DFT results

compound	symmetry	case	method	remark	result
Ga2BP3	Cm	-	DFT (LDA)	-	hole mass (harmonic mean over directions) 0.246 m_e
Nb12Pd3In	Pmmm	neutral Nb vacancy (site 4 of 5), 32-atom cell	r2SCAN+SOC	-	density of states within about 0.4 eV of the Fermi level 0.996 states/eV per atom
Mg₃Pt₇	-	(100) surface slab, around 14 Å thick, {110} surface in the parent cubic setting, substitutional In on the outermost Mg sites	DFT-r2SCAN	-	density of states within about 0.2 eV of the Fermi level 0.531 states/eV per atom
tetragonal La₂Zn₅Al₃	P4̄m2	neutral C at an interstitial site (Cᵢ), 30 atoms per supercell	N12	-	density of states within about 0.4 eV of the Fermi level 0.452 states/eV per atom
rhombohedral CsLi₂BiBr₆	R3̄	(112̄0) slab, 6.9 Å slab	DFT-PBEsol	-	calculated band gap 2.88 eV
hexagonal Sc₆FeSe₂	P6̄2m	(101̄0) slab, 19.0 Å slab	DFT (LDA)	-	work function 3.18 eV
hexagonal Zr₃TiWSi₃	P6̄c2	substitutional Hf on the Zr site (Hf_Zr), 1 of 12 replaced	DFT (LDA)	doubtful: it includes the strain energy of another functional's geometry	substitution energy 0.08 eV
monoclinic K₂RuF₂Cl₄	C2/m	neutral Ru vacancy (V_Ru), relative to the pure elements, supercell of 36 atoms	N12	doubtful: it includes the strain energy of another functional's geometry	formation energy 6.38 eV
monoclinic AlGa₃O₄	C2	-	MACE-MPA-0 (machine-learned potential)	-	formation energy -1.91 eV per atom
hexagonal NbIr₃	P6₃/mmc	(101̄0) slab, 9.6 Å slab	DFT-PBEsol	-	density of states within about 0.2 eV of the Fermi level 0.877 states/eV per atom
Ti3WO8	P2	-	DFT-PBEsol	-	magnetic moment 0.15 μB per atom
monoclinic TiSnSe₄	C2/m	two-dimensional (2D) nanosheet, 2-layer stack	TM	-	work function 5.84 eV
tetragonal Ta₂CrCo	P4/mmm	-	DFT-r2SCAN	-	density of states within about 0.4 eV of the Fermi level 0.833 states/eV per atom
trigonal Al₂AsSb	P3m1	(112̄0) slab, 8.3 Å slab	DFT-r2SCAN	-	ionization energy 5.36 eV
monoclinic NbSnTeS₂Se	Cm	-	rev-vdW-DF2	-	density of states within about 0.4 eV of the Fermi level 0.399 states/eV per atom
cubic BaAu₄Bi	F4̄3m	substitutional Ag on the Au site (Ag_Au), 1 of 16 replaced	DFT-PBEsol	-	density of states within about 0.4 eV of the Fermi level 0.315 states/eV per atom